Calculated properties

CO/Mo3Si(110) adlayer system with Si termination, in-plane cell area 1.35 nm²; rev-vdW-DF2 (remark: lies above a mixture of thinner and denser layers in rev-vdW-DF2); work function Φ at 6.7 nm⁻²: 5.69 eV; mean Bader partial charge summed over each adsorbate, at 6.7 adsorbates per square nanometer: -0.32 e; work function Φ at 7.4 nm⁻²: 5.66 eV; mean Bader partial charge summed over each adsorbate, at 7.4 adsorbates per square nanometer: -0.34 e; work function Φ at 8.9 nm⁻²: 5.72 eV; mean Bader partial charge summed over each adsorbate, at 8.9 adsorbates per square nanometer: -0.43 e
benzene adsorbed on bare TiN(100), molecularly adsorbed at 0.86 per nm²; rev-vdW-DF2 (remark: the same calculation in r2SCAN+rVV10 missed its lab check); E_ads (negative for stable adsorption): -0.64 eV